O_i near the a-Al₂O₃/a-InGaZnO₄ interface, distance to interface 1 = 0.5 Å, in a-InGaZnO₄, CN(O) = 1 at q = +2, CN(Ga) = 2 and CN(Zn) = 1 at q = -2 / HSE06 (remark: one site in one model) / net spin magnetic moment in charge state 0 0.00 Bohr magnetons / nearest-neighbour distance of the O atom (O–O), q = 0 1.421 Å / IAO charge on the oxygen atom (q = 0) -0.51 e
hydrogen interstitial near the interface of nitrided SiO₂ on polar 4H-SiC surfaces, 1.2 Å into the a-SiO₂ film from interface 2 (C-polar 4H-SiC(0001̄) in contact with nitrided SiO₂), 1-fold N-coordinated at charge +1, 1-fold C-coordinated at charge -1 / HSE06 (remark: one site in one model) / net spin magnetic moment in charge state +1 0.00 Bohr magnetons / shortest bond length of the H atom, to N, charge state +1 1.029 Å / IAO charge on the hydrogen atom (q = +1) 0.34 e
an As dangling bond (backed by two Ga and one Al) near the interface of Al2O3 on As-terminated GaAs(001), 1.0 Å into the GaAs from interface 2, the lower As-terminated (001) face of GaAs against Al2O3 / HSE06 (remark: one site in one model) / net spin magnetic moment in charge state +1 0.00 Bohr magnetons / nearest-neighbour distance of the As atom (As–As), q = +1 2.483 Å / IAO charge on the arsenic atom (q = +1) -0.08 e
Ge dangling bond back-bonded to three Si atoms near the SiO₂/relaxed Si₀.₇₅Ge₀.₂₅(001) interface, in the Si₀.₇₅Ge₀.₂₅, 0.6 Å away from interface 2 / HSE06 (remark: one site in one model) / net spin magnetic moment in charge state -1 0.00 Bohr magnetons / shortest bond length of the Ge atom, to Si, charge state -1 2.38 Å / IAO charge on the germanium atom (q = -1) -0.33 e
oxygen vacancy near the a-SiO₂/a-InGaZnO₄ interface, 5.4 Å from interface 1 in a-InGaZnO₄, coordinated by 2 Ga, 1 In and 1 Zn / HSE06 (remark: one site in one model) / net spin magnetic moment in charge state +2 0.00 Bohr magnetons / nearest Ga–Ga spacing across the vacancy for q = +2 3.38 Å
NH substituting for Te in freestanding monolayer 2H-MoTe₂ / HSE06 (remark: such sites, shapes and spins missed their lab check) / net magnetic moment from spin at q = 0 0.0 Bohr magnetons
interstitial C inside the layer in free-standing monolayer 2H-MoS2 / HSE06 (remark: the same atoms are lower as another defect; such sites, shapes and spins missed their lab check) / net magnetic moment from spin at q = +2 0.0 Bohr magnetons / C–S bond length to the nearest neighbor (q = +2) 1.59 Å / Bader net charge on carbon in charge state +2 -1.16 e / net magnetic moment from spin at q = +1 1 Bohr magnetons / C–S bond length to the nearest neighbor (q = +1) 1.73 Å / Bader net charge on carbon in charge state +1 -0.77 e
Mo_Se substitution with a neighbouring V_Se on the far side of free-standing 1L 2H-MoSe₂ / HSE06 (remark: such sites, shapes and spins missed their lab check) / net magnetic moment from spin at q = 0 0.0 Bohr magnetons
silicon vacancy (V_Si) in the vicinity of the Si(110)-SiO₂ interface, site with 4 bonded Si neighbours, 8.6 Å into Si from interface 1 / HSE06 (remark: one site in one model) / net spin magnetic moment in charge state +1 1 Bohr magnetons / nearest Si–Si spacing across the vacancy for q = +1 3.05 Å / largest local magnetic moment by Hirshfeld analysis, on Si, charge state +1 0.44 Bohr magnetons
a Ge dangling bond (backed by three Ge) with added F near the interface of Al2O3 on Ge(001), 0.5 Å into the Ge from interface 2, the lower (001) face of Ge against Al2O3 / HSE06 (remark: one site in one model; the defect moves or rebonds away from this site) / net spin magnetic moment in charge state 0 0.00 Bohr magnetons / shortest bond length of the F atom, to Ge, charge state 0 1.767 Å / IAO charge on the fluorine atom (q = 0) -0.50 e
a Ga dangling bond (backed by three N) near the interface of Si3N4 on the polar faces of GaN, 0.6 Å into the GaN from interface 1, the Ga face, (0001), of GaN against Si3N4 / HSE06 (remark: one site in one model) / net spin magnetic moment in charge state 0 1 Bohr magnetons / shortest bond length of the Ga atom, to N, charge state 0 1.98 Å / IAO charge on the gallium atom (q = 0) 0.54 e / largest local magnetic moment by Hirshfeld analysis, on Ga, charge state 0 0.47 Bohr magnetons
O vacancy with 2 added H atoms near the amorphous HfO₂/amorphous InGa₃Zn₂O₈ interface, z = 2.0 Å into amorphous HfO₂, with z = 0 at interface 1 / HSE06 (remark: one site in one model) / net spin magnetic moment in charge state +2 0.00 Bohr magnetons
adsorbed hydrogen atom on freestanding single-layer arsenene (β phase) / HSE06 (remark: such sites, shapes and spins missed their lab check) / net magnetic moment from spin at q = +1 0.0 Bohr magnetons / H–As bond length to the nearest neighbor (q = +1) 1.51 Å / h_H above the outer atomic plane (q = +1) 0.96 Å / Bader net charge on hydrogen in charge state +1 -0.17 e / net magnetic moment from spin at q = 0 1 Bohr magnetons / H–As bond length to the nearest neighbor (q = 0) 1.54 Å
an O vacancy with added N near the interface of amorphous Al2O3 on amorphous InGa3Zn2O8, 2.6 Å into the amorphous InGa3Zn2O8 from interface 1 / HSE06 (remark: one site in one model) / net spin magnetic moment in charge state +2 1 Bohr magnetons / shortest bond length of the N atom, to O, charge state +2 1.337 Å / IAO charge on the nitrogen atom (q = +2) -0.41 e / largest local magnetic moment by Hirshfeld analysis, on N, charge state +2 0.61 Bohr magnetons
In vacancy with 3 added H atoms near the amorphous HfO₂/amorphous In₃GaZn₂O₈ interface, z = 3.2 Å into amorphous In₃GaZn₂O₈, with z = 0 at interface 1 / HSE06 (remark: one site in one model) / net spin magnetic moment in charge state +2 0.00 Bohr magnetons
substitutional F on the S site in freestanding 1T-PtS₂ monolayer / HSE06 (remark: may be a broken-symmetry spin state; such sites, shapes and spins missed their lab check) / net magnetic moment from spin at q = -1 0.0 Bohr magnetons